First-principles data

| Formula | System | Functional | Remark | Result |
|---|---|---|---|---|
| H2(ads) → 2 H(ads) on Mo(110) | - | rev-vdW-DF2 | not checked against measurements | reaction energy at infinite separation of the adsorbed species -1.01 eV |
| ScI3/Al3Sc(111) with mixed Al/Sc termination | - | RPBE//rev-vdW-DF2 | the same calculation in rev-vdW-DF2 missed its lab check on binding energies | G_ads (harmonic), 10 Pa, 200 °C -0.80 eV; G_ads (harmonic), 10 Pa, 300 °C -0.52 eV; G_ads (harmonic), 10 Pa, 400 °C -0.24 eV |
| melt-quenched amorphous InGaZnO4 (quench rate 270 K/ps) | Ga atom (bonded to 4 O; 3.32 Å from the defect) at an O vacancy (charge +2; the missing O was bonded to 1 In, 1 Ga and 2 Zn; nearest metals Ga at 2.2 Å, In at 2.4 Å, Zn at 2.7 Å, Zn at 2.9 Å and Ga at 3.3 Å) | r2SCAN | such values missed their lab check; a learned potential made the glass | nuclear quadrupole coupling constant C_Q of ⁷¹Ga 10.8 MHz; EFG asymmetry parameter η 0.84 |
| clean (100) surface of TiN | bis(ethylcyclopentadienyl)ruthenium adsorbed on a full inhibitor layer of isopropanol (bound by iPrOH → C3H7O* + ½ H2; 5.0 per nm²), slab cell with a surface area of 1.78 nm² | optB88-vdW//r2SCAN+rVV10 | not checked against measurements; its electronic state is in doubt | adsorption energy for molecular (undissociated) adsorption, negative if favourable -0.78 eV |
| amorphous MoO3 with 4.1 OH per nm² (a model of molybdenum's native oxide) | reaction C3H9OSi* + H* → C3H10OSi at a full inhibitor layer of (dimethylamino)trimethylsilane (bound by SiMe3(NMe2) + H* → SiC3H9* + C2H7N; 2.7 per nm²), 1.46 nm² cell | transition-state theory on r2SCAN+rVV10 | this method missed its lab check on layers' densities and losses; an approximate top, which may be no true saddle; one patch of a glass that a learned potential made; with estimated vibrations | kB T² d ln k_fwd/dT at 250 °C 1.13 eV; logarithmic forward prefactor log10(νf/s⁻¹) at 250 °C 13.5; base-10 logarithm of the forward rate constant in s⁻¹ at 250 °C 2.6; log10 of the rate constant of the reverse reaction in s⁻¹ at 250 °C 7.4 |
| gas-phase dissociative ionization e⁻ + 2-C5F8 → C2F5 + CF3CC⁺ (rearranged) + 2 e⁻ | parent molecule: octafluoro-2-pentyne | ωB97M-V//ωB97X-D3(BJ) | - | minimum energy thermochemically required for the reaction at 0 K 15.14 eV |
| gas-phase complex formed between PtCl2(CO)2 and CH3CH(CH3)OH before protolysis releases HCl and leaves Pt(CH3CH(CH3)O)Cl(CO)2 | multiplicity: singlet | PBE0-D3(BJ)//ωB97X-D3(BJ) | not checked against measurements | enthalpy at 298 K with respect to the infinitely separated reactants -27.6 kJ/mol |
| ZnO (P63mc) with Hf on 6.25% of the Zn sites (2.6×10²¹ cm⁻³) | periodic array of neutral dopants, at the undoped r2SCAN lattice, no spin-orbit coupling | LAK on r2SCAN geometries | not checked against measurements | ΔEV on doping (host-core aligned) 0.045 eV; valence-band-edge spectral weight after doping 67 %; hafnium character of the valence band edge 0.1 %; doping-induced conduction band edge shift (aligned at the host cores) -0.138 eV; unfolded spectral weight of the conduction band minimum 97 %; proportion of the CBM wavefunction residing on Hf 3.4 % |
| OSG (SiCOH) with two methyl groups per three Si atoms (modeled as Si27C18O45H54) | reaction Si-O + H2 → Si-H + H-O of one molecule with one Si-O bond, reaction product for one scissile bond of 1.64 Å, chosen for a low-energy TS, Si under attack linked to 3 O and 1 C, leaving-group O linked to 2 Si at 127° to that bond | r2SCAN+rVV10 | the glass is a bond-switching model | net Bader charge of the silicon atom under attack 3.02 e; Bader charge q(O) of the leaving atom -1.45 e; net Bader charge on the reacting molecule's attacking H -0.68 e; AIM charge on the hydrogen atom being transferred 0.63 e |
| gas-phase dissociative electron attachment e⁻ + GeMe2F2 → GeMe2F + F⁻ | - | ωB97M-V//ωB97X-D3(BJ) | not checked against measurements | minimum energy thermochemically required for the reaction at 0 K 2.37 eV |
| clean Cu(111) | tetrakis(ethylmethylamido)hafnium adsorbed on a full inhibitor layer of butylphosphonic acid (bound by BuPO3H2 → PC4H10O3* + ½ H2; 5.4 per nm²), slab cell with a surface area of 1.48 nm² | transition-state theory on optB88-vdW//r2SCAN+rVV10 | not checked against measurements; with estimated vibrations | decadic logarithm of the molecular desorption rate constant in s⁻¹ at 150 °C 11.9 |
| 5-layer stack of BN in Ab Bc Cb Bc Ab stacking | stacking written from the bottom layer up, anion sites capitalized | r2SCAN+rVV10 | not checked against measurements | atom-averaged electrostatic potential of layer 5 minus that of layer 4 (counting from the bottom) -142.5 mV; electron transfer into layer 5 from the underlying layer 4 3.29 ×10¹² cm⁻² |